First-principles data

crystal & symmetry & system & theory & remark & calculated band gap [eV] & measured \\
\hline
AlBN2 & P-4m2 & - & DD-r2SCANH & - & 4.73 & - \\
Au$_5$Cu$_3$ & P4/mmm, tetragonal & - & HSE06 hybrid DFT & - & 0.00 & - \\
La$_2$PdCu & P4/mmm, tetragonal & - & HSE06 hybrid DFT & - & 0.00 & - \\
TiMnIrSn & F$\bar{4}$3m, cubic & - & HISS+SOC & - & 1.52 & - \\
L12 ZrAl$_3$ & - & at 3 GPa & HSE06 hybrid DFT & - & 0.00 & ZrAl3 (tetragonal, I4/mmm) at ambient pressure: band gap 0 eV (a metal, no gap) \\
CaIrSn & P4/nmm, tetragonal & +3% biaxial strain in the (001) plane & optB86b-vdW & - & 0.00 & - \\
Mg$_2$CdHgZnS$_5$ & Cm, monoclinic & - & HSE06 hybrid DFT & - & 2.60 & - \\
CaO$_2$ & C2/c, monoclinic & - & HSE06 hybrid DFT & - & 5.30 & - \\
Li$_2$HgSiSe$_4$ & I$\bar{4}$2m, tetragonal & - & HISS & - & 2.67 & - \\
CoAuCu & P3m1 & +3% biaxial strain in the (11-20) plane & HISS & - & 0.00 & - \\
BaSb$_2$O$_6$ & P4/mmm, tetragonal & - & HSE06 hybrid DFT & doubtful & 0.71 & - \\
HgAlSBr & P3m1, trigonal & - & optB88-vdW & - & 1.51 & - \\
TaCu$_2$ & P6$_3$/mmc, hexagonal & - & optPBE-vdW & - & 0.00 & - \\
Ca3Bi2 & P-3m1 & - & PBEsol+D3(BJ)+U+SOC & - & 0.20 & - \\
Mg$_3$HgO$_4$ & P4/nmm, tetragonal & - & SOGGA & - & 0.00 & - \\
GeSc$_2$STe$_3$ & R3m, rhombohedral & - & HSE06 hybrid DFT & - & 0.00 & - \\